First-principles data

decomposition of adsorbed CCN to adsorbed CN and adsorbed atomic carbon on Si-terminated NiSi2(111) | r²SCAN+rVV10//rev-vdW-DF2 (remark: the same calculation in rev-vdW-DF2 missed its lab check) | E_TS − E_IS, with the adsorbed reactant as initial state: 2.31 eV
IrO2 (P42/mnm), F trapped at a vacancy of O, F next to 3 Ir and 1 O | DFT (r2SCAN) | F Bader charge: -0.63 e | V_Bader(F): 9.6 Å^3
first intermediate in the aqueous cleavage of the Si-H bond of Si(GeH3)F2-H (a cluster model of SiGe) by OH⁻, 3 further explicit waters, etchant at 1 mol/L, associative path; at this point: adduct | B3LYP-D4/C-PCM | r(Si–H_leaving): 1.486 Å | Si–O bond distance (new bond): 1.699 Å | angle subtended at the central atom by the added group and the leaving group: 118 deg
a-InGaZnO (In:Ga:Zn = 1:1:2), O atom (bonded to 1 In and 3 Zn; 2.63 Å from the defect) at an O vacancy holding one H (charge +1; as H on metal; the missing O was bonded to 1 In and 2 Zn; nearest metals Zn at 1.8 Å, In at 2.0 Å, Zn at 2.8 Å, Zn at 2.9 Å and Zn at 3.0 Å) | LAK on r²SCAN geometries (remark: such values missed their lab check; a learned potential made the glass; the sign means little, as η is near 1) | ¹⁷O quadrupole coupling C_Q (eQV_zz/h): 1.63 MHz
otherwise clean Ge(001)-(2×1) surface, reaction GeH2* → Ge* + H2(g) (elimination from an adsorbed fragment; the group's H leaves with one of its own H atoms) bridging neighbouring atoms of two dimers in one row (Ge and Ge), 2.56 nm² cell | RPBE//r²SCAN+rVV10 (remark: not checked against measurements; a higher saddle may lie on the way; other bonds change too; the surface rearranged as it relaxed) | E_act: 1.24 eV | barrier for the back reaction of the adsorbed products: 0.31 eV
a free-standing (110) film of 8 cation layers cut from polar orthorhombic (Pca21) Hf0.5Zr0.5O2, polar axis c, Hf and Zr in alternate planes, at +3% biaxial strain, bare | HSE06 on r²SCAN+rVV10 geometries (remark: not checked against measurements; the k-mesh can miss a band edge) | mean ionization potential (IP) of the top and bottom surfaces: 6.79 eV | E_vac − E_CBM averaged over both faces: 1.54 eV | theoretical bandgap energy (counting any surface states): 5.26 eV
amorphous Si3N4 with 4.3 NH2 and 4.3 NH per 100 Å² of surface, reaction [CHO2]* + Ru(tmm)(CO)3 → [CHO2]Ru(tmm)(CO)2* + CO (Ru(tmm)(CO)3 = tricarbonyl(trimethylenemethane)ruthenium) at a full inhibitor layer of HCOOH (bound by HCOOH + NH2* → CHO2* + NH3; 4.3 per nm²), 1.16 nm² cell | optB88-vdW//r²SCAN+rVV10 (remark: not checked against measurements; its edge-sharing tetrahedra may be unusually reactive; one patch of a glass that a learned potential made; the slab has a lower form) | energy change of reaction from isolated reactants to adsorbed products: 0.46 eV | reaction energy from the separated reactants to the separated products: 0.76 eV
hydrogen-passivated Si(100)-2×1 surface with a single H on every dimer atom, Cl atom (in ClMoO2; bonded to Mo) of the adsorbed product of the step Si-H* + MoO2Cl2 → Si-MoO2Cl* + HCl, coverage 0.85 per nm² | r²SCAN on r²SCAN+rVV10 geometries (remark: the product may have lower forms) | ground-state Bader charge of Cl: -0.51 e
intermediate of the gas-phase ligand exchange ScCp3 + Al(CH3)3 → Sc(CH3)Cp2 + Al(CH3)2Cp, singlet, with both the old and the new bonds | ωB97X-D3(BJ) | d(Al–C) for the bond formed by the reaction: 2.17 Å | bond order (Mayer) of the Al–C bond formed on going from reactants to products: 0.77
CH3CO* + O* → CH2CO* + OH* on Ir(111) | RPBE//rev-vdW-DF2 (remark: not checked against measurements) | surface reaction energy ΔE, each adsorbate in its own cell: 0.69 eV
amorphous In-Ga-Zn oxide (In:Ga:Zn = 1:3:6), Zn atom (bonded to 4 O; 2.59 Å from the defect) at interstitial H (charge -1; as a hydroxyl; nearest metals Ga at 2.3 Å, Zn at 2.4 Å, Zn at 2.5 Å, Zn at 2.6 Å and Zn at 2.6 Å) | HSE06 on r²SCAN geometries (remark: such values missed their lab check; a learned potential made the glass; metals trap two of the electrons, and in HSE06 such forms are almost never as stable as charge +1; includes a lasting rearrangement of the glass) | ⁶⁷Zn quadrupole coupling C_Q (eQV_zz/h): 21.5 MHz
the reaction Al(CH3CH(CH2)CH3)3I* → Al(CH3CH(CH2)CH3)2I* + CH3CH(CH2)CH3* on Al-terminated Al3Ta(110) | RPBE//rev-vdW-DF2 (remark: this method puts whole depositions too far uphill) | surface reaction energy ΔE, each adsorbate in its own cell: -0.25 eV
am-InGaZnO4, O atom (bonded to 1 Ga and 2 Zn; to 1 Ga and 3 Zn without the defect; 2.68 Å from the defect) at an O vacancy (charge +2; the missing O was bonded to 1 Ga and 2 Zn; nearest metals Zn at 2.6 Å, Zn at 2.8 Å, Zn at 2.9 Å, Ga at 2.9 Å and Ga at 3.5 Å) | DFT (r2SCAN) (remark: such values missed their lab check; a learned potential made the glass) | ¹⁷O quadrupole coupling C_Q (eQV_zz/h): 4.60 MHz | electric field gradient asymmetry parameter: 0.35
baddeleyite-type HfO2, nearest-neighbor Si_Hf–H_i pair, charge +1, C1 symmetry, local vibrational mode: the 2nd highest of 6, a bend or wag of H across its bond to O | DFT (r2SCAN) | harmonic vibrational frequency: 1093 cm^-1 | harmonic LVM frequency with one ¹⁶O located 0.99 Å from the defect H replaced by ¹⁸O: 1091 cm^-1
D022-TiGa3 (I4/mmm), r2SCAN structure | r²SCAN+SOC | areal ballistic conductance for transport normal to the (001) plane: 0.495 ×10¹⁵ S/m² | areal ballistic conductance for transport normal to the (100) plane: 0.547 ×10¹⁵ S/m² | areal ballistic conductance for transport normal to the (110) plane: 0.498 ×10¹⁵ S/m² | areal ballistic conductance for transport normal to the (101) plane: 0.548 ×10¹⁵ S/m² | areal ballistic conductance for transport normal to the (111) plane: 0.504 ×10¹⁵ S/m²
Ag (Fm-3m), Mg_Ag center | LAK + defect scattering theory | dilute-limit defect resistivity per at.%: 0.600 μΩ cm per at.%
tetragonal BaTiO3(001) film (space group P4mm) between two short-circuited SrO-terminated SrRuO3(001) electrodes, 17 cation planes thick, ending in TiO2, cubic perovskite SrRuO3 strained to fit the film, abrupt single-domain model, with Hf in place of all the outermost cations at its top interface, polarized toward the top interface | r²SCAN+rVV10 (remark: not checked against measurements) | out-of-plane polarization ratio P_mid-film/P_bulk: 68 %
gas-phase dissociative ionization e⁻ + RuEt(CO) → Ru(CO) + C2H5⁺ + 2 e⁻ | CCSD(T)//ωB97X-D3(BJ) (remark: not checked against measurements) | E_th (thermochemical, 0 K): 10.66 eV
gaseous carbonyl fluoride (COF2), O atom (bonded to C), isolated molecule | PBEsol ΔSCF on r²SCAN+rVV10 geometries | O 1s BE (vs. E_vac, one-point calibration to experiment): 540.61 eV | ΔE_B(O 1s) relative to O bound to 2 H in H2O(g): 0.71 eV
In-Zn-O in the amorphous phase (In:Zn at. ratio 1:3), Zn atom (bonded to 4 O at 1.92 to 2.04 Å), defect-free, quenched sample 3 | LAK on r²SCAN geometries (remark: such values missed their lab check; a learned potential made the glass) | ⁶⁷Zn quadrupole coupling C_Q (eQV_zz/h): 25.7 MHz
MgSiO3 in non-crystalline form, one H2 molecule, at one cell's lowest site, centred 2.45 Å from the nearest atom of the undisturbed glass, closest contact H to Mg 2.43 Å, at rest | r²SCAN+rVV10 (remark: a learned potential made the glass) | atoms-in-molecules (AIM) net molecular charge: -0.01 e | molecular bond distance d_mol: 0.751 Å | maximum displacement magnitude among the glass matrix atoms: 0.07 Å | E_strain (glass): 0.02 eV
clean Cu(111) surface, reaction [C2H3O2]* + Ru(dmbd)(CO)3 → [C2H3O2]Ru(dmbd)(CO)2* + CO (Ru(dmbd)(CO)3 = tricarbonyl(2,3-dimethylbutadiene)ruthenium) at a full inhibitor layer of acetic acid (bound by AcOH → C2H3O2* + ½ H2; 6.7 per nm²), 1.48 nm² cell | r²SCAN+rVV10 (remark: an unconfirmed saddle) | d(Ru–O) of the reacting pair at the TS: 2.61 Å | d(Ru–C) of the reacting pair at the TS: 2.50 Å
amorphous In-Ga-Zn oxide (In:Ga:Zn = 3:1:2), O atom (bonded to 2 Ga and 2 Zn; 2.98 Å from the defect) at an O vacancy holding two H (charge 0; as two H on metals; the missing O was bonded to 2 In and 1 Ga; nearest metals In at 1.8 Å, Ga at 2.1 Å, In at 2.4 Å, Ga at 3.1 Å and Zn at 3.4 Å) | HSE06 on r²SCAN geometries (remark: such values missed their lab check; a learned potential made the glass; includes a lasting rearrangement of the glass) | ¹⁷O quadrupole coupling C_Q (eQV_zz/h): -3.57 MHz
Mg_i in amorphous SiO2, charge +2, mean over cells | HSE06 on r²SCAN geometries (remark: not checked against measurements; a learned potential made the glass) | barrier for 10 Å migration out of its deepest site: 1.29 eV